First-principles data

When an O atom (bonded to 1 In, 1 Ga and 1 Zn; 2.74 Å from the defect) at an O vacancy holding one H (charge -1; as H on metal; the missing O was bonded to 2 In and 1 Ga; nearest metals Ga at 2.0 Å, In at 2.6 Å, In at 2.9 Å, Ga at 2.9 Å and Zn at 3.3 Å) in amorphous InGaZnO4 of low density (5.53 g/cm³) is calculated with DFT (r2SCAN) (remark: not checked against measurements; a learned potential made the glass; metals trap two of the electrons, and in HSE06 such forms are almost never as stable as charge +1; without the cell's charged background, about 0.2 eV higher per unit of positive charge; with the core hole its sign may differ), the O 1s XPS binding energy shift (initial-state approximation) referenced to the mean of all O sites in the defect-free film is -0.72 eV and the O 1s binding energy shift without final-state effects, relative to the same atom in the absence of the defect is -0.07 eV.